formula & system & method & remark & most stable charge state for E_F at the valence band maximum of orthorhombic Hf0.5Zr0.5O2 [e] & stable charge state (E_F at CBM of orthorhombic Hf0.5Zr0.5O2) [e] \\
\hline
O vacancy near the o-Hf0.5Zr0.5O2(100)/a-Al2O3 interface & 0.0 Å into the a-Al2O3 from interface 1 & HISS & one site in one model; shallow levels aren't counted; a lower structure may be missing & 2 & -1 \\
O vacancy with 2 N in place of 2 O beside it near the interface of orthorhombic Hf0.5Zr0.5O2(100) on amorphous SiO2 & d = 0.3 Å from interface 1, in the o-Hf0.5Zr0.5O2 region & TASK & one site in one model; shallow levels aren't counted; the defect moves or rebonds away from this site; includes a wider rearrangement of the stack; a more oxidized form may be more stable & 6 & -2 \\